First-principles data

1. VP₂ (vanadium diphosphide) (space group #12), r2SCAN structure, axes b < c < a: HSE06 + Boltzmann transport with a constant mean free path (remark: the same calculation in r2SCAN missed its lab check; its Fermi surface is small, so slight doping could change this greatly; a component's sign depends on the scattering that is assumed) low-field ordinary Hall constant at 295 K, averaged over field directions (positive if hole-like) 14.6 ×10⁻¹⁰ m³/C
2. Mg₃Pt (space group #185), r2SCAN structure: HSE06 + Boltzmann transport with a constant mean free path (remark: the same calculation in r2SCAN missed its lab check; may not be converged) ordinary R_H at 295 K (H ∥ a, low-field limit, negative if electron-like) 0.835 ×10⁻¹⁰ m³/C, normal Hall coefficient at 295 K in a weak magnetic field parallel to c (negative for n-type conduction) -0.223 ×10⁻¹⁰ m³/C, low-field ordinary Hall constant at 295 K, averaged over field directions (positive if hole-like) 0.482 ×10⁻¹⁰ m³/C